First-principles data

With r²SCAN+rVV10, we obtain for the reaction O-Zr(NEtMe)(OH)2* + H2O → O-Zr(OH)3* + HNEtMe (co-reactant's ligand exchange; following O-H* + Zr(NEtMe)4 → O-Zr(NEtMe)3* + HNEtMe and then O-Zr(NEtMe)3* + H2O → O-Zr(NEtMe)2(OH)* + HNEtMe and then O-Zr(NEtMe)2(OH)* + H2O → O-Zr(NEtMe)(OH)2* + HNEtMe; the grafted Zr is bonded to one O and one OH of the surface) on α-cristobalite SiO2(101) with a single-silanol surface concentration of 4.9 × 10¹⁴ cm⁻² (calculated in a cell of 1.63 square nanometers) a final-state Zr–O bond length (new bond) of 1.92 Å.